| formula | symmetry | case | method | result |
|---|---|---|---|---|
| PtTe | P6$_3$/mmc, no. 194 | - | r2SCAN+rVV10 | solar absorptivity of a planar surface 28 % |
| VFe$_2$Si | Fm$\bar{3}$m, no. 225 | - | r2SCAN | solar absorptivity of a planar surface 44 %; plasmonic FOM (−Re ε/Im ε) at 633 nm 0.00; optical reflectance for 633 nm light 55 %; reflectance difference between polarizations at 633 nm 1 points; middle principal plasma frequency normalised by the highest 1 |
| PdTeSe | P3m1, no. 156 | - | r2SCAN+rVV10 | solar absorptivity of a planar surface 28 %; plasmonic FOM (−Re ε/Im ε) at 633 nm 0.81; optical reflectance for 633 nm light 75 %; light transmittance τ$_v$ of a layer of thickness 10 nm under daylight illumination 18 %; reflectance difference between polarizations at 633 nm 7 points; ⟨ε$_2$^inter⟩ (λ = 800–2500 nm) 51.5 |
| PtYP | P$\bar{6}$m2, no. 187 | - | r2SCAN | solar absorptivity of a planar surface 54 %; plasmonic FOM (−Re ε/Im ε) at 633 nm 0.00; optical reflectance for 633 nm light 46 %; light transmittance τ$_v$ of a layer of thickness 10 nm under daylight illumination 39 %; reflectance difference between polarizations at 633 nm 15 points |
| PtBiS | P2$_1$3, no. 198 | - | r2SCAN | solar absorptivity of a planar surface 51 %; light transmittance τ$_v$ of a layer of thickness 200 nm under daylight illumination 0.0 % |
| Pt$_2$Ra | Fd$\bar{3}$m, no. 227 | - | r2SCAN | solar absorptivity of a planar surface 49 %; plasmonic FOM (−Re ε/Im ε) at 633 nm 0.00; optical reflectance for 633 nm light 54 %; light transmittance τ$_v$ of a layer of thickness 10 nm under daylight illumination 20 %; reflectance difference between polarizations at 633 nm 0 points; middle principal plasma frequency normalised by the highest 1 |
| Ba5Cu42P10 | P4/mmm | - | r2SCAN | solar absorptivity of a planar surface 43 %; plasmonic FOM (−Re ε/Im ε) at 800 nm 0.37; optical reflectance for 800 nm light 57 %; light transmittance τ$_v$ of a layer of thickness 10 nm under daylight illumination 38 %; reflectance difference between polarizations at 800 nm 1 points; middle principal plasma frequency normalised by the highest 1 |
| Mg$_{17}$Ba$_2$ | R$\bar{3}$m, no. 166 | - | r2SCAN | solar absorptivity of a planar surface 23 %; plasmonic FOM (−Re ε/Im ε) at 350 nm 2.31; optical reflectance for 350 nm light 77 %; light transmittance τ$_v$ of a layer of thickness 10 nm under daylight illumination 25 %; reflectance difference between polarizations at 350 nm 0 points; middle principal plasma frequency normalised by the highest 0.88 |
| Ga$_3$ZrSiTe | P4/nmm, no. 129 | - | r2SCAN | solar absorptivity of a planar surface 28 %; plasmonic FOM (−Re ε/Im ε) at 633 nm 0.36; optical reflectance for 633 nm light 69 %; light transmittance τ$_v$ of a layer of thickness 10 nm under daylight illumination 14 %; reflectance difference between polarizations at 633 nm 4 points |
| TlLi$_2$Ge | Fm$\bar{3}$m, no. 225 | - | r2SCAN | solar absorptivity of a planar surface 15 %; plasmonic FOM (−Re ε/Im ε) at 633 nm 2.26; optical reflectance for 633 nm light 87 %; light transmittance τ$_v$ of a layer of thickness 10 nm under daylight illumination 24 %; reflectance difference between polarizations at 633 nm 0 points; middle principal plasma frequency normalised by the highest 1 |
| Pd$_3$Ti | P6$_3$/mmc, no. 194 | - | r2SCAN | solar absorptivity of a planar surface 38 %; plasmonic FOM (−Re ε/Im ε) at 633 nm 0.00; optical reflectance for 633 nm light 63 %; light transmittance τ$_v$ of a layer of thickness 10 nm under daylight illumination 11 %; reflectance difference between polarizations at 633 nm 1 points; middle principal plasma frequency normalised by the highest 0.88 |
| Li2RhSi | F-43m | - | r2SCAN | solar absorptivity of a planar surface 26 %; plasmonic FOM (−Re ε/Im ε) at 633 nm 1.27; optical reflectance for 633 nm light 71 %; light transmittance τ$_v$ of a layer of thickness 10 nm under daylight illumination 42 %; reflectance difference between polarizations at 633 nm 0 points; ⟨ε$_2$^inter⟩ (λ = 800–2500 nm) 24.8 |
| Ti$_2$GeC MAX phase | P6$_3$/mmc, no. 194 | - | r2SCAN | solar absorptivity of a planar surface 47 %; plasmonic FOM (−Re ε/Im ε) at 450 nm 0.00; optical reflectance for 450 nm light 47 %; reflectance difference between polarizations at 450 nm 11 points |
| ordered Sr$_{0.5}$Ca$_{0.5}$Cu | P6$_3$mc, no. 186 | - | r2SCAN | solar absorptivity of a planar surface 31 %; plasmonic FOM (−Re ε/Im ε) at 555 nm 1.73; optical reflectance for 555 nm light 70 %; light transmittance τ$_v$ of a layer of thickness 10 nm under daylight illumination 58 %; reflectance difference between polarizations at 555 nm 15 points; middle principal plasma frequency normalised by the highest 1 |
| CaPdIn4 | Cmcm | - | r2SCAN | solar absorptivity of a planar surface 29 %; plasmonic FOM (−Re ε/Im ε) at 633 nm 0.67; optical reflectance for 633 nm light 71 %; light transmittance τ$_v$ of a layer of thickness 10 nm under daylight illumination 21 %; reflectance difference between polarizations at 633 nm 4 points |
| Sr2AgZn3 | Imm2 | - | r2SCAN | solar absorptivity of a planar surface 26 %; plasmonic FOM (−Re ε/Im ε) at 300 nm 0.11; optical reflectance for 300 nm light 27 %; light transmittance τ$_v$ of a layer of thickness 10 nm under daylight illumination 46 % |
| Ru$_2$LuSi$_2$ | I4/mmm, no. 139 | - | r2SCAN | solar absorptivity of a planar surface 47 %; plasmonic FOM (−Re ε/Im ε) at 633 nm 0.00; optical reflectance for 633 nm light 47 %; light transmittance τ$_v$ of a layer of thickness 10 nm under daylight illumination 31 %; reflectance difference between polarizations at 633 nm 2 points; middle principal plasma frequency normalised by the highest 0.81 |
| Be$_4$Pt$_3$ | I4/mmm, no. 139 | wavelength: 633, thickness: 10 | r2SCAN+rVV10 | solar absorptivity of a planar surface 38 %; visible light transmittance of a 10 nm thick film 32 %; width of the hyperbolic energy window 0.00 eV |
| Bi$_4$Pt$_3$Te$_2$ | P31m, no. 157 | - | r2SCAN | solar absorptivity of a planar surface 33 %; plasmonic FOM (−Re ε/Im ε) at 633 nm 0.18; optical reflectance for 633 nm light 56 %; light transmittance τ$_v$ of a layer of thickness 10 nm under daylight illumination 20 % |
| AlCu$_2$Li | Fm$\bar{3}$m, no. 225 | - | r2SCAN | solar absorptivity of a planar surface 20 %; plasmonic FOM (−Re ε/Im ε) at 633 nm 3.22; optical reflectance for 633 nm light 85 %; light transmittance τ$_v$ of a layer of thickness 10 nm under daylight illumination 56 %; reflectance difference between polarizations at 633 nm 0 points; ⟨ε$_2$^inter⟩ (λ = 800–2500 nm) 13.0 |
| In$_4$MgLi | P4/mmm, no. 123 | - | r2SCAN | solar absorptivity of a planar surface 14 %; plasmonic FOM (−Re ε/Im ε) at 300 nm 2.91; optical reflectance for 300 nm light 82 %; light transmittance τ$_v$ of a layer of thickness 10 nm under daylight illumination 17 % |
| Heusler SnNi$_2$Lu | Fm$\bar{3}$m, no. 225 | - | r2SCAN+rVV10 | solar absorptivity of a planar surface 46 %; plasmonic FOM (−Re ε/Im ε) at 633 nm 0.32; optical reflectance for 633 nm light 60 %; light transmittance τ$_v$ of a layer of thickness 10 nm under daylight illumination 34 %; reflectance difference between polarizations at 633 nm 0 points; ⟨ε$_2$^inter⟩ (λ = 800–2500 nm) 27.6 |
| AlRuReZr | F$\bar{4}$3m, no. 216 | - | r2SCAN+rVV10 | solar absorptivity of a planar surface 42 %; plasmonic FOM (−Re ε/Im ε) at 633 nm 0.00; optical reflectance for 633 nm light 37 %; light transmittance τ$_v$ of a layer of thickness 10 nm under daylight illumination 28 %; reflectance difference between polarizations at 633 nm 0 points; ⟨ε$_2$^inter⟩ (λ = 800–2500 nm) 34.5 |
| PtLiSb | F$\bar{4}$3m, no. 216 | - | r2SCAN | solar absorptivity of a planar surface 23 %; plasmonic FOM (−Re ε/Im ε) at 633 nm 3.37; optical reflectance for 633 nm light 86 %; light transmittance τ$_v$ of a layer of thickness 10 nm under daylight illumination 62 %; reflectance difference between polarizations at 633 nm 0 points; ⟨ε$_2$^inter⟩ (λ = 800–2500 nm) 17.7 |